At the r2SCAN level, CaYCu [I4mm] shows a plasma frequency of 3.61 eV, a rms Fermi velocity of 4.37 ×10⁵ m/s, a resistivity times mean free path of 18.0 ×10⁻¹⁶ Ω m², a lowest plasma frequency of 3.56 eV, a highest plasma frequency of 3.71 eV and a resistivity times mean free path along best axis of 17.9 ×10⁻¹⁶ Ω m².
At the r2SCAN level, Rh2SbTe [P-6m2] shows an interband ε2 (3 eV) of 7.6 and an interband ε2 (5 eV) of 13.
At the r²SCAN+rVV10 level, monoclinic RbCrGeSe3 [P21/m, no. 11] shows a nearest neighbours (Ge–Se) of 2.43 Å, a nearest neighbours (Cr–Se) of 2.50 Å and a nearest neighbours (Rb–Se) of 3.39 Å.
According to r2SCAN, TlCu4S3 [P4/mmm] has a bulk modulus of 56 GPa.
At the r2SCAN level, orthorhombic TaW2 [Cmcm, no. 63] shows a calculated band gap of 0.00 eV.
According to r2SCAN, CaAgIn [Pnma] has a states at the Fermi level per eV per atom of its element (Ca 3d) of 0.32, a states at the Fermi level per eV per atom of its element (Ag 4d) of 0.041, a states at the Fermi level per eV per atom of its element (In 5s) of 0.035 and a states at the Fermi level per eV per atom of its element (In 5p) of 0.55.
According to r²SCAN+U, cubic Ra2CrNpO6 [Fm-3m, no. 225] has a field gradient Vzz (O) of 4.21 ×10²¹ V/m², a field gradient's asymmetry (O) of 0.23, a quadrupole coupling size (O) of 2.60 MHz and a highest NQR line (O) of 0.773 MHz.
At the r2SCAN level, Sr3PuN4 [Fmm2] shows a hole mass (along c) of 0.61 m_e, a hole mass (along a) of 2.2 m_e and a hole mass (along b) of 7.4 m_e.